Calculated properties

Compound & Space group & Case & Functional & Result \\
\hline
Al2 In4 Sr3 & C2/m, No. 12 & - & GGA-PBEsol & In-site bond length averaged over the 3 nearest neighbours 2.853 Å \\
face-centered cubic Au & - & ε = +2.4% along [110], all other strain components zero & HSE06 & density of states N(E) averaged over approximately E$_F$ ± 0.2 eV 0.233 states/eV per atom; Fermi-surface average of v$_F$ 16.51 10⁵ m/s \\